* GeW4Se10 [P-3m1]: r2SCAN+rVV10 ρ_calc 8.335 g/cm^3, average nearest-neighbor distance 2.544 Å, a-axis length 3.410 Å, c-axis lattice parameter 31.61 Å, avg. NN distance at the Ge site (6 neighbors) 2.496 Å
* NbMnC [P-62m]: DFT-r2SCAN ρ_calc 8.505 g/cm^3, average nearest-neighbor distance 2.229 Å, a-axis length 5.936 Å, c-axis lattice parameter 3.069 Å, avg. NN distance at the Nb site (11 neighbors) 2.502 Å